We ran r²SCAN on r²SCAN+rVV10 geometries on intact adsorbed hexafluoroacetylacetone (enol) on Ru(0001) surface with a 1/4 ML p(2×2) oxygen adlayer in hcp hollow sites (surface coverage 0.99 nm⁻²) and found that its work function of the adsorbate-covered surface is 5.43 eV.